Q: What does PBEsol give for InAgO [Cmme]?
A: The V/N is 17.9 Å³ per atom.